monoclinic zinc bismuth antimonide Zn₄BiSb₇ [No. 4]; r²SCAN+rVV10; shear modulus G 23 GPa; E 59 GPa
rhombohedral zinc platinum telluride ZnPt₂Te₂ [No. 166]; r²SCAN+rVV10; shear modulus G 35 GPa; E 92 GPa